HSEsol gives Ge₃Si (space group No. 166) (+0.5% equibiaxial strain in (0001)) a calculated smallest direct gap of 0.823 eV.